- BiMnO3 (space group C2/c): r²SCAN+U bulk modulus 105 GPa
- Sr6PdPt (space group R-3): r²SCAN bulk modulus 19 GPa
- Ba₂Pd₃ZnGe₄ (space group P-4m2, no. 115): r²SCAN bulk modulus 78 GPa
- AgZnScF₆ (space group P-31c, no. 163): r²SCAN bulk modulus 51 GPa
- La₃AuO₆ (space group P2/m, no. 10): r²SCAN bulk modulus 122 GPa
- Sc₄Ga₃Al (space group Pmm2, no. 25): r²SCAN bulk modulus 80 GPa
- Mg3NiAg2 (space group P4/mmm): r²SCAN bulk modulus 77 GPa
- Sr₂Ni₃IrAs₄ (space group P-4m2, no. 115): r²SCAN bulk modulus 105 GPa
- Ti₇Zn₂In₃ (space group Fmmm, no. 69): r²SCAN bulk modulus 102 GPa
- ScMgPt₂ (space group P4/mmm, no. 123): r²SCAN bulk modulus 143 GPa
- CrNiRhIr (space group Pmm2, no. 25): r²SCAN bulk modulus 229 GPa
- Th₇Ru₃ (space group P6₃mc, no. 186): r²SCAN bulk modulus 78 GPa
- Mo₂Mn₃Co (space group R-3m, no. 166): r²SCAN bulk modulus 168 GPa
- Y₆SbP₄ (space group Cmcm, no. 63): r²SCAN bulk modulus 78 GPa
- ScCoPtGa (space group F-43m, no. 216): r²SCAN bulk modulus 150 GPa
- CrMnCoSi (space group F-43m, no. 216): r²SCAN bulk modulus 164 GPa
- Nb₄V₂Si₅ (space group Ibam, no. 72): r²SCAN bulk modulus 204 GPa
- Fe₄(PO₄)₃ (space group Cc, no. 9): r²SCAN+U bulk modulus 122 GPa
- VPd₈ (space group I4/mmm, no. 139): r²SCAN bulk modulus 181 GPa
- TiVMoZn (space group P4mm): r²SCAN bulk modulus 151 GPa
- Ba₂FeIrO₆ (space group P-3m1, no. 164): r²SCAN+U bulk modulus 143 GPa
- CuF3 (space group Im-3): r²SCAN bulk modulus 62 GPa
- Pt₂AgAu (space group R-3m, no. 166): r²SCAN bulk modulus 195 GPa
- Sr₂Zn₅Ge₃ (space group P4mm, no. 99): r²SCAN bulk modulus 65 GPa